Simulation summary

Calculations on CoV11 (001) (Immm, No. 71) (t_film = 12.3 Å) with r2SCAN+rVV10 yield a surface energy per unit area of 3.2 J m-2. Calculations on SnPtSe (100) (Pca21, No. 29) (t_film = 6.3 Å) with PET-OMat-S (machine-learned potential) yield a surface energy per unit area of 0.7 J m-2. Calculations on In3Ca4 (11-20) (R-3, No. 148) (t_film = 14.5 Å) with HSE06 hybrid DFT (remark: doubtful: it includes the strain energy of another functional's geometry) yield a surface energy per unit area of 0.7 J m-2. With r2SCAN+SOC, we obtain for tetragonal ReCaBa2O6 (100) (t_film = 11.8 Å) (remark: doubtful: it includes the strain energy of another functional's geometry) a surface energy per unit area of 1.1 J m-2. Calculations on Ag2F5 (100) (C2/c, No. 15) (t_film = 13.5 Å) with r2SCAN meta-GGA yield a surface energy per unit area of 0.3 J m-2. With r2SCAN+SOC, we obtain for GaAu5Sc6 (010) (Cmmm, No. 65) (t_film = 7.1 Å) (remark: doubtful: it includes the strain energy of another functional's geometry) a surface energy per unit area of 1.2 J m-2. With DFT-LDA, we obtain for AuPt2Fe (110) (P4/mmm, No. 123) (t_film = 5.9 Å) (remark: doubtful: it includes the strain energy of another functional's geometry) a surface energy per unit area of 2.3 J m-2. Calculations on Sc2SbTe (11-20) (P63/mmc, No. 194) (t_film = 10.2 Å) with PET-OMat-S (machine-learned potential) yield a surface energy per unit area of 0.8 J m-2. With MACE-MPA-0 (machine-learned potential), we obtain for the (100) surface of CsIO3 (Pmn21) (13.1 Å film) a surface energy per unit area of 0.2 J m-2. Calculations on ZnYMgCa (110) (P4mm, No. 99) (t_film = 12.6 Å) with SCAN+rVV10 (remark: doubtful: it includes the strain energy of another functional's geometry) yield a surface energy per unit area of 1.0 J m-2. With DFT (PBEsol), we obtain for Pd6Y2B (0001) (R-3m, No. 166) (t_film = 9.3 Å) a surface energy per unit area of 1.4 J m-2. Calculations on the (100) surface of MoIr4Cu3Al4 (C2) (12.2 Å film) with PET-OMat-S (machine-learned potential) yield a surface energy per unit area of 2.0 J m-2.